DFT results

crystal, space group, system, method, E_vac − E_F [eV]
ReSi, P213, "(001) surface, 4.8 Å film", r2SCAN+rVV10, 4.9